DFT results

trigonal In3GaSe4 (space group P3m1) by PBE+D3(BJ) → lattice constant a 3.963 Å, lattice constant c 16.59 Å, density 5.372 g/cm³, mean distance to the nearest neighbour 2.616 Å, shortest distance from In to its first shell of neighbours 2.627 Å, longest distance from In to its first shell of neighbours 2.789 Å
WMoO6 (space group P4mm), -0.75% biaxial strain in the (001) plane by DFT (PBE) → lattice constant a 5.291 Å, density 5.424 g/cm³, mean distance to the nearest neighbour 1.814 Å, longest distance from O to its first shell of neighbours 1.904 Å
rhombohedral Sb2Te3 (space group R-3m) by PBE+D3(BJ) → lattice constant a 4.274 Å, lattice constant c 29.82 Å, density 6.613 g/cm³, mean distance to the nearest neighbour 3.035 Å; vs experiment: a = 4.25, c = 30.4 Å (tetradymite type, hexagonal axes), density = 6.29 g/cm³ (solid at its melting point)
orthorhombic Ge2ZrHfO6 (space group Pmm2) by DFT (PBEsol) → lattice constant a 3.996 Å, lattice constant b 7.997 Å, lattice constant c 4.263 Å, density 6.228 g/cm³, mean distance to the nearest neighbour 2.046 Å
monoclinic LaYTa2O8 (space group P2), +0.8% biaxial strain in the (001) plane by DFT (PBE) → lattice constant a 5.283 Å, lattice constant b 5.716 Å, lattice constant c 5.396 Å, density 7.361 g/cm³, mean distance to the nearest neighbour 2.008 Å, shortest distance from Ta to its first shell of neighbours 1.888 Å
tetragonal AgAlTe2 (space group I-42d), +0.75% biaxial strain in the (001) plane by DFT (PBE) → lattice constant a 6.457 Å, lattice constant c 12.12 Å, density 5.126 g/cm³, mean distance to the nearest neighbour 2.703 Å, shortest distance from Te to its first shell of neighbours 2.664 Å, longest distance from Te to its first shell of neighbours 2.821 Å; vs experiment: unstrained AgAlTe2 (chalcopyrite, I-42d): a = 6.309, c = 11.85 Å (298 K)
Ge2Sc2Te5 (space group P-3m1), -2.4% biaxial strain in the (0001) plane by rVV10 → lattice constant a 4.133 Å, lattice constant c 17.55 Å, density 5.583 g/cm³, mean distance to the nearest neighbour 2.933 Å, shortest distance from Ge to its first shell of neighbours 2.990 Å, longest distance from Ge to its first shell of neighbours 3.014 Å
hexagonal Zr6CoAl2 (space group P-62m), +4.5% uniaxial strain along [11-20] by DFT (PBEsol) → lattice constant a 7.864 Å, lattice constant c 3.250 Å, density 6.129 g/cm³, mean distance to the nearest neighbour 2.760 Å, shortest distance from Zr to its first shell of neighbours 2.562 Å, longest distance from Zr to its first shell of neighbours 3.321 Å; vs experiment: unstrained Zr6CoAl2 (β1-K2UF6 type, P-62m): a = 7.93, c = 3.31 Å (X-ray powder diffraction), density = 6.08 g/cm³ (X-ray density, X-ray powder diffraction)
CO2 (space group Ima2) by DFT (PBEsol) → lattice constant a 8.601 Å, lattice constant b 6.394 Å, lattice constant c 4.036 Å, density 2.634 g/cm³, mean distance to the nearest neighbour 1.386 Å, shortest distance from C to its first shell of neighbours 1.376 Å; vs experiment: CO2 (cubic, Pa-3): density = 1.56 g/cm³ (194 K)
monoclinic Li4Cl3Br (space group C2/m), +3% biaxial strain in the (001) plane by DFT (PBEsol) → lattice constant a 12.44 Å, lattice constant b 3.753 Å, lattice constant c 6.229 Å, density 2.491 g/cm³, mean distance to the nearest neighbour 2.515 Å, shortest distance from Br to its first shell of neighbours 2.611 Å
CaGa2S4 (space group Cccm), +1.5% uniaxial strain along [100] by DFT (PBEsol) → lattice constant a 6.059 Å, lattice constant b 9.945 Å, lattice constant c 10.00 Å, density 3.392 g/cm³, mean distance to the nearest neighbour 2.375 Å, shortest distance from Ca to its first shell of neighbours 2.952 Å
monoclinic HfPtS4 (space group P2/m), -1% uniaxial strain along [100] by PBE+D3(BJ) → lattice constant a 5.577 Å, lattice constant b 3.593 Å, lattice constant c 5.871 Å, density 7.089 g/cm³, mean distance to the nearest neighbour 2.441 Å, shortest distance from Pt to its first shell of neighbours 2.414 Å